Calculated properties

* HfZrBi (I4mm, tetragonal), (110) facet, film thickness 7.9 Å: PBEsol vacuum work function 3.80 eV